{"compound": "SrLa₂SnO₆ (strontium lanthanum tin oxide)", "space_group": "P2₁/c, No. 14", "system": "3 GPa", "method": "PBEsol", "remark": "doubtful", "hole eff. mass (directional harmonic avg.) [m_0]": 1.754}
{"compound": "Ga₂Sc₂SbN₅", "space_group": "I4̄m2, No. 119", "method": "LDA", "remark": "doubtful: the gap is so narrow that the bands may be inverted", "hole eff. mass (directional harmonic avg.) [m_0]": 1.510}
{"compound": "MgCdZn₂S₄ (magnesium cadmium zinc sulfide)", "space_group": "Amm2, No. 38", "method": "PBEsol", "hole eff. mass (directional harmonic avg.) [m_0]": 0.491}
{"compound": "Al₃Ga₃P₅As", "space_group": "P3m1, No. 156", "system": "(0001) in-plane biaxial strain of -0.5%", "method": "PBEsol", "hole eff. mass (directional harmonic avg.) [m_0]": 0.341, "E(ε) − E(0) [meV per atom]": 0.674, "average in-plane stress (tensile positive) [GPa]": -0.964}